DFT results

SrCa3Se8 in P2
functional: SCAN
remark: doubtful: it includes the strain energy of another functional's geometry
ΔH<sub>mix</sub> relative to SrSe<sub>2</sub> (C2/c) and CaSe<sub>2</sub> (C2/c): 4.127 meV/atom